DFT results

H$_4$Hg$_2$N$_2$BrCl in #25; r²SCAN; CBM effective mass 0.50 m_0
C$_2$H$_6$S$_6$ in #14; HSE06+D3(BJ); CBM effective mass 2.47 m_0
CaAt2 in P-3m1; r²SCAN+D3(BJ) (remark: doubtful); CBM effective mass 0.68 m_0
GeO$_2$ in #87; GGA-PBEsol; CBM effective mass 0.32 m_0
LaLuAl$_2$O$_6$ in #123; HSE; CBM effective mass 0.45 m_0
C$_6$H$_{18}$BGaO in #14, at 2 GPa; r²SCAN+D3(BJ)-ATM; CBM effective mass 0.91 m_0
Mg$_2$CdZnO$_4$ in #156; optPBE-vdW; CBM effective mass 0.26 m_0
PbS in #160; r²SCAN; CBM effective mass 0.91 m_0; vs experiment: PbS (Fm-3m): electron mass = 0.16 m_e (300 K, n-type, 1-17e17 cm-3, apparent Faraday mass assuming spherical energy surfaces, Faraday rotation)
C$_7$H$_5$Br$_2$NO$_2$ in #2; HSE06+D3(BJ) (remark: doubtful); CBM effective mass 4.94 m_0
C$_{18}$H$_{10}$Br$_2$O$_2$S$_2$ in #14; r²SCAN+D3(BJ)-ATM; CBM effective mass 1.49 m_0
Mg$_2$Be$_4$Se$_3$Te$_3$ in #156; r²SCAN; CBM effective mass 0.38 m_0
C$_7$H$_5$NO$_5$ in #2, -0.75% biaxial strain in the (001) plane; r²SCAN+D3(BJ) (remark: doubtful); CBM effective mass 3.45 m_0
BeCdSnO$_4$ in #82; HSE; CBM effective mass 0.31 m_0
ZnN$_6$ in #5, -2% biaxial strain in the (001) plane; optPBE-vdW (remark: doubtful); CBM effective mass 1.63 m_0
ordered Sb$_2$S$_{1.5}$Se$_{1.5}$, sheet, +1% biaxial strain in its plane; SCAN; CBM effective mass 0.21 m_0
C$_3$H$_5$ClN$_2$S in #14; r²SCAN+D3(BJ) (remark: doubtful); CBM effective mass 4.62 m_0